First-principles data

Within HSEsol, UNiGa₅ (space group P4/mmm, no. 123) (remark: not the ground state) is found to have a magnetization M of 0.3 μB per atom.
Within HSE06, Na4Ta3NbO12 (space group Im-3m) is found to have an E_f of -2.7 eV atom⁻¹.
La₂Cu₂O₅ (space group Pbam, no. 55) (-2.4% biaxial strain in the (001) plane) was studied in LDA, where its DOS near EF (about ±0.4 eV) equals 0.239 states/eV per atom.
ordered InAl₀.₅Ga₀.₅Se₃ (space group R3m, no. 160) (+1.5% uniaxial strain along [11-20]) was studied in rev-vdW-DF2, where its volume per atom equals 26 Å³/atom.
In₄Al₂N₃Sb₃ (space group P3m1, no. 156) was studied in LAK, where its DOS near EF (about ±0.4 eV) equals 0.297 states/eV per atom.
tetragonal WO3 (space group P4/ncc) (-1.5% uniaxial strain along [001]) was studied in HSE06 (remark: doubtful: the cell's symmetry or starting geometry may have kept it from a lower structure), where its strong-absorption onset (α = 10 μm⁻¹) equals 2.943 eV, its reflectance at 589 nm equals 22.02 %, its refractive index n (λ = 589 nm) equals 2.768, its extinction coefficient at 589 nm equals 0.007, its refractive index n (λ = 193 nm) equals 1.805 and its extinction coefficient at 193 nm equals 2.075. As measured, unstrained WO3 (P21/c) has a refractive index of 2.5 (single crystal, 298 K, mean of principal indices, modified Chaulnes method).
Within HSE06, In6TaVO8 (space group Pmm2) (+1.6% biaxial strain in the (001) plane, other dimensions held) is found to have a calculated Eg of 2.1 eV.
Nb2Co2SiGe (space group P-4m2) (-2.4% uniaxial strain along [001]) was studied in MS-PBEl, where its calculated minimum direct band gap equals 1.257 eV.